Calculated properties

formula, system, theory, remark, result
alpha-cristobalite SiO2 (101) surface carrying 4.9 × 10¹⁴ NH2/cm², "band of the antisymmetric C-H stretch of CH3 bonded to C (5 modes per cell) at the reacting site after the step N-H* + Hf(NEtMe)4 → N-Hf(NEtMe)3* + HNEtMe, 1.6 nm² cell", r2SCAN+rVV10, one of several forms of this termination; the product may have lower forms, mean length of the stretching bonds 1.094 Å; Cartesian force constant between the bond's two atoms (along the bond) 29.6 eV/Å²
otherwise hydrogen-saturated 2×1 silicon (001) surface, "band of the Si-C stretch of CH3 bonded to Si (mixed with the wag of SiH2 bonded to C and Ge; one mode per cell) at the reacting site after the step SiH3CH3(g) → SiH2CH3* + H* (at the two atoms of one dimer (bare Ge and bare Ge)), 2.4 nm² cell", r2SCAN+rVV10, the product may have lower forms, mean length of the stretching bonds 1.869 Å; Cartesian force constant between the bond's two atoms (along the bond) 14.4 eV/Å²; share of the named motion in the band 61 %